Formula; Symmetry; Case; Functional; Remark; Near-Fermi-level density of states (DOS, window half-width ≈ 0.2 eV) [states/eV per atom]
AuSb2; Pa-3; (001) surface, 10.0 Å film; DFT-PBE; -; 0.355
Si2CGe (11-20); P3m1; film thickness 5.2 Å; RPBE; doubtful; 0.082
NiPtSi2; Pmc21; -; DFT-PBEsol; -; 0.256
AlInCu; -; slab cut parallel to the (110) plane, approximately 9 Å thick, with Tl on the outermost In sites; r2SCAN+D3(BJ); doubtful; 0.450